Computed values

formula, space group, functional, shortest wavelength with anomalous dispersion in a waveguide [nm]
Be2Si3CN4, I-4m2, "MPB, on r2SCAN with the gap of HSE06", 488
aluminum orthoborate (AlBO3), P6322, "MPB, on r2SCAN with the gap of HSE06", 527